{"compound": "NiAs-type SnCu", "space_group": "P63/mmc", "system": "+2% uniaxial strain along [0001]", "method": "DFT-PBEsol", "density of states within about 0.2 eV of the Fermi level [states/eV per atom]": 0.334, "mean Fermi velocity [10⁵ m/s]": 11.46, "Drude plasma energy (mean over directions) [eV]": 8.185, "Drude plasma energy (in the basal plane) [eV]": 8.497, "Drude plasma energy (along c) [eV]": 7.524, "resistivity times mean free path, ρλ (mean over directions) [10⁻¹⁶ Ω m²]": 8.969}
{"compound": "WMo", "space_group": "Cmmm", "method": "DFT-PBEsol", "density of states within about 0.2 eV of the Fermi level [states/eV per atom]": 0.543, "mean Fermi velocity [10⁵ m/s]": 7.824, "Drude plasma energy (mean over directions) [eV]": 8.131, "resistivity times mean free path, ρλ (mean over directions) [10⁻¹⁶ Ω m²]": 6.928}
{"compound": "CdZn2Sb2", "space_group": "P-3m1", "method": "revTPSS", "density of states within about 0.2 eV of the Fermi level [states/eV per atom]": 0.246}
{"compound": "TiMo3", "space_group": "Cmmm", "method": "DFT-r2SCAN", "density of states within about 0.2 eV of the Fermi level [states/eV per atom]": 0.823, "mean Fermi velocity [10⁵ m/s]": 4.617}
{"compound": "Mo3NbN4", "space_group": "P4/mmm", "method": "PW91", "density of states within about 0.2 eV of the Fermi level [states/eV per atom]": 0.693}
{"compound": "hexagonal ordered Zr0.5Hf0.5NbN2", "space_group": "No. 187", "method": "WC", "density of states within about 0.2 eV of the Fermi level [states/eV per atom]": 0.362}
{"compound": "cubic ZrC", "method": "DFT-PBE", "density of states within about 0.2 eV of the Fermi level [states/eV per atom]": 0.151, "mean Fermi velocity [10⁵ m/s]": 5.585}
{"compound": "omega-phase Ti", "method": "DFT-PBE", "density of states within about 0.2 eV of the Fermi level [states/eV per atom]": 0.935, "mean Fermi velocity [10⁵ m/s]": 2.308}
{"compound": "orthorhombic GaAlNP", "space_group": "No. 25", "method": "DFT-PBEsol", "remark": "doubtful", "density of states within about 0.2 eV of the Fermi level [states/eV per atom]": 0.049}
{"compound": "cubic Nb", "space_group": "No. 229", "method": "DFT (LDA)", "density of states within about 0.2 eV of the Fermi level [states/eV per atom]": 1.448, "mean Fermi velocity [10⁵ m/s]": 5.836}
{"compound": "cubic MgLi2In", "space_group": "No. 225", "system": "lattice parameters set to MgAg2In values", "method": "DFT-PBEsol", "density of states within about 0.2 eV of the Fermi level [states/eV per atom]": 0.302, "mean Fermi velocity [10⁵ m/s]": 10.11}
{"compound": "tetragonal ZrV2C3", "space_group": "No. 139", "system": "lattice parameters set to ZrTa2C3 values", "method": "DFT (LDA)", "density of states within about 0.2 eV of the Fermi level [states/eV per atom]": 0.676}